DFT results

With r²SCAN, we obtain for orthorhombic C2CoTh (No. 38) a calculated density of 9.96 g/cc, an energy above the lowest-energy combination of other phases of -35 meV per atom, a cohesive energy (E_coh) of 6.79 eV per atom and an electronic DOS g(EF) of 0.48 per eV per atom.